Simulation summary

Within DFT (r2SCAN), iron silicide (FeSi2) [C2/m] is found to have a plasma frequency of 1.79 eV, a rms Fermi velocity of 2.14 ×10⁵ m/s, a resistivity times mean free path of 37.6 ×10⁻¹⁶ Ω m², a lowest plasma frequency of 1.24 eV, a highest plasma frequency of 2.37 eV and a resistivity times mean free path along best axis of 24.4 ×10⁻¹⁶ Ω m². barium holmium rhenium oxide (Ba2HoReO6) [Fm-3m] was studied in DFT (r2SCAN), where its bulk modulus equals 158 GPa.